{"formula": "ordered Pb4MgTe0.5S2.5Se2", "sg": "Amm2, No. 38", "xc": "WC", "remark": "doubtful: it includes the strain energy of another functional's geometry", "enthalpy of mixing ΔH_mix from the I4mm end members Pb4MgS3Se2 and Pb4MgTe3Se2 [meV per atom]": 22.08}